First-principles data

crystal  space group  functional  result
Nb-Fe-Au compound Nb₂FeAu  P4/mmm  r²SCAN  Curie-Weiss temperature θ_CW 88 K
Rb₂Sc₂UTe₆ (rubidium scandium uranium telluride)  C2/m  r²SCAN+rVV10 shifted to the HSE06 gap  refractive index n for 589 nm light polarised normal to (001) 2.47; refractive index at 589 nm in a direction 30° from the a axis 2.85; refractive index for 589 nm light polarised at an angle of 30° to the b-axis 3.01
MnN (manganese nitride)  P6₃/mmc  r²SCAN  formation enthalpy -0.58 eV atom⁻¹
LaYAu2Si2  P-3m1  r²SCAN  principal component of the electric field gradient at the gold site 42.9 ×10²¹ V/m²; EFG asymmetry (Au) 0.00; unsigned quadrupole coupling constant (QCC) of Au 568 MHz; maximum gold nuclear quadrupole resonance (NQR) frequency 284 MHz